crystal, symmetry, system, method, remark, ⁷⁵As isotropic hyperfine coupling constant a_iso [MHz], axial hyperfine interaction parameter b for ⁷⁵As (where A∥ = a + 2b) [MHz]
zinc-blende GaAs, F-43m, "Au on Ga's site, charge 0, spin 1, about C3v symmetry, nucleus: As with 4 Ga at 2.45 to 2.47 Å, 6.19 Å from the atom with the most spin, mean of 6 alike", PBEsol on HSE06 geometries, the ground state is unsure; sensitive to the k-mesh; the isotropic part lacks core polarization; in a test radical the isotropic part was over 25% off the all-electron value, 10.2, 7.71